Computed values

Crystal & Symmetry & System & Functional & Remark & Result \\
\hline
Pd2SeTe & - & sheet & DFT-PBEsol & - & density of states N(E) averaged over approximately EF ± 0.2 eV 0.697 states/eV per atom \\
TaVS2 & R-3m & - & DFT-PBEsol & - & density of states N(E) averaged over approximately EF ± 0.2 eV 1.087 states/eV per atom; avg. Fermi velocity vF 3.249 10⁵ m/s; spin polarization near EF 0.54 %; largest on-site spin moment 0.286 μB \\
Sn2HfRuO6 & P4/mmm & at 16 GPa & DFT-PBEsol & - & density of states N(E) averaged over approximately EF ± 0.2 eV 0.371 states/eV per atom; spin polarization near EF 10.62 %; largest on-site spin moment 0.517 μB \\
YScB2N4 & P4/mmm & - & DFT-r2SCAN & - & density of states N(E) averaged over approximately EF ± 0.2 eV 0.236 states/eV per atom \\
Al3N2Sb & P3m1 & - & DFT-PBE & - & density of states N(E) averaged over approximately EF ± 0.2 eV 0.200 states/eV per atom \\
Mn2ReCSn & P4/mmm & +1% biaxial strain in the (001) plane, other dimensions held & PW91 & - & density of states N(E) averaged over approximately EF ± 0.2 eV 0.744 states/eV per atom; spin polarization near EF -6.78 %; largest on-site spin moment 1.613 μB \\
PdIn2Zn & Pmm2 & on the lattice of PdCd2Zn & DFT-PBE & - & density of states N(E) averaged over approximately EF ± 0.2 eV 0.298 states/eV per atom; avg. Fermi velocity vF 7.581 10⁵ m/s \\
AgBiO3 & R-3 & - & PBE+D3 & doubtful & density of states N(E) averaged over approximately EF ± 0.2 eV 0.230 states/eV per atom \\
ordered In0.5Ga0.25Al0.25Sb & P3m1 & - & DFT (LDA) & doubtful & density of states N(E) averaged over approximately EF ± 0.2 eV 0.028 states/eV per atom \\
titanium monosilicide (TiSi) & Cmmm & -4.5% biaxial strain in the (001) plane, other dimensions held & DFT-PBEsol & - & density of states N(E) averaged over approximately EF ± 0.2 eV 0.470 states/eV per atom; energy relative to the unstrained structure 61.91 meV per atom; mean in-plane stress (negative in compression) -17.06 GPa \\
zirconium monosilicide (ZrSi) & P6_3/mmc & - & DFT-PBEsol & doubtful: the k-mesh, or the interpolation on it, may be too coarse & density of states N(E) averaged over approximately EF ± 0.2 eV 0.376 states/eV per atom; avg. Fermi velocity vF 3.987 10⁵ m/s \\
Fe2Co5Pt3 & P3m1 & - & WC & - & density of states N(E) averaged over approximately EF ± 0.2 eV 1.150 states/eV per atom; spin polarization near EF -54.00 %; largest on-site spin moment 2.513 μB \\
BaBi3 & Pm-3m & - & rSCAN & - & density of states N(E) averaged over approximately EF ± 0.2 eV 0.538 states/eV per atom; avg. Fermi velocity vF 8.673 10⁵ m/s \\
ordered Sn2.5Ge0.5C2 & R3m & at 10 GPa & DFT (LDA) & - & density of states N(E) averaged over approximately EF ± 0.2 eV 0.172 states/eV per atom \\
Ge2HfNbO6 & P4/mmm & - & r2SCAN+rVV10 & - & density of states N(E) averaged over approximately EF ± 0.2 eV 0.350 states/eV per atom \\
indium (In) & Pm-3m & - & DFT (LDA) & - & density of states N(E) averaged over approximately EF ± 0.2 eV 0.533 states/eV per atom; avg. Fermi velocity vF 13.55 10⁵ m/s; second-order elastic constant C11 99.26 GPa; second-order elastic constant C12 18.71 GPa; second-order elastic constant C44 -4.45 GPa \\